Simulation summary

formula	symmetry	theory	μ_Eu [μB]	μ_Gd [μB]
GdEuH₄	P4/mmm, tetragonal	r2SCAN meta-GGA	6.58	6.96